DFT results

Crystal	Space group	Method	Formation energy [eV/atom]
Sc2Ni12Si7	P-3	DFT-r2SCAN	-0.65
ScMg8	I4/mmm	DFT-r2SCAN	-0.01
LaZn2In	Cmcm	DFT-r2SCAN	-0.49
CuSn<sub>4</sub>S<sub>8</sub>	F-43m	DFT-r2SCAN	-0.46